DFT results

ferroelectric SrBi2Ta2O9, Ta-site Fe | DFT (r2SCAN) | shortest Fe–O bond length, q = -2: 1.89 Å | magnitude of the Fe displacement from its lattice site for defect charge -2: 0.07 Å | shortest Fe–O bond length, q = -3: 1.96 Å | magnitude of the Fe displacement from its lattice site for defect charge -3: 0.05 Å
Dy2O3 (Ia-3), interstitial Fe | DFT (r2SCAN) | shortest Fe–O bond length, q = +5: 1.88 Å | shortest Fe–O bond length, q = +3: 1.86 Å | shortest Fe–O bond length, q = 0: 2.30 Å | shortest Fe–O bond length, q = -1: 1.86 Å